Calculated properties

Task: estimate the rev-vdW-DF2 result for cubic perovskite H3KMg.
Answer: calculated energy band gap 2.60 eV

Task: estimate the HSE result for the lithium aluminum hydride LiAlH4 [I-4, No. 82].
Answer: calculated energy band gap 6.39 eV

Task: estimate the DD-r2SCANH with spin-orbit coupling result for BrCdNO3 [Pc, No. 7].
Answer: calculated energy band gap 5.84 eV

Q: What does HSE give for 2H-MoSe2?
A: The calculated energy band gap is 1.62 eV.
When MoSe2 (P63/mmc) is measured, the band gap is 1.06 eV (single crystal, indirect, photocurrent spectroscopy).

Task: estimate the HSE result for RbLa2CuTeS3 [Cmcm].
Answer: calculated energy band gap 2.31 eV

Task: estimate the r²SCAN result for Ba3GeS4Te [R3m, No. 160].
Answer: calculated energy band gap 2.60 eV
As measured, Ba3GeS4Te (orthorhombic, Pnma) has a band gap of 2.5 eV.

Task: estimate the HSE result for Br3Mg3Sb [Pm-3m, No. 221].
Answer: calculated energy band gap 1.69 eV

Q: What does GGA-PBEsol give for the yttrium thorium phosphide YThP2 [P4/mmm, No. 123]?
A: The calculated energy band gap is 0.00 eV.

Q: What does HSE give for CuInSnTe4 [I-4]?
A: The calculated energy band gap is 0.91 eV.

Task: estimate the HSE result for the barium copper fluoride BaCuF4 [Cmc2_1, No. 36].
Answer: calculated energy band gap 4.43 eV

Q: What does r²SCAN give for LuRuH3 [Pm-3m]?
A: The calculated energy band gap is 0.00 eV.

Q: What does DD-r2SCANH with spin-orbit coupling give for AgNbO5Si [Cc, No. 9]?
A: The calculated energy band gap is 4.70 eV.

Task: estimate the r²SCAN result for intermetallic ScZrPt2 [Fm-3m, No. 225].
Answer: calculated energy band gap 0.00 eV

Task: estimate the HSE result for MoSeBr [F-43m].
Answer: calculated energy band gap 1.73 eV

Task: estimate the r2SCAN+rVV10 result for the potassium thallium bismuth chloride KTl2BiCl6 [R-3, No. 148].
Answer: calculated energy band gap 4.17 eV

Q: What does GGA-PBEsol give for the platinum aluminum silicide PtAlSi [F-43m, No. 216]?
A: The calculated energy band gap is 0.00 eV.

Task: estimate the r²SCAN result for the rhenium boride Re2B3 [P6_3/mmc, No. 194].
Answer: calculated energy band gap 0.00 eV

Q: What does HSE give for the rubidium lithium tin oxide RbLiSnO2 [C2/m, No. 12]?
A: The calculated energy band gap is 2.82 eV.

Task: estimate the r²SCAN result for MoBeB [Cmcm].
Answer: calculated energy band gap 0.00 eV

Q: What does HSE give for the potassium copper molybdenum oxide K3CuMo2O8 [C2/c, No. 15]?
A: The calculated energy band gap is 3.47 eV.

Task: estimate the HSE result for CeCl2F6 [P-1].
Answer: calculated energy band gap 2.32 eV

Task: estimate the r2SCAN+rVV10 result for AlNaO4Si [Pca2_1, No. 29].
Answer: calculated energy band gap 5.40 eV

Task: estimate the HSE result for the cesium barium mercury antimonide Cs2BaHgSb2 [Pmc2_1, No. 26].
Answer: calculated energy band gap 0.42 eV

Q: What does HSE give for LaPS [Pnma, No. 62]?
A: The calculated energy band gap is 0.76 eV.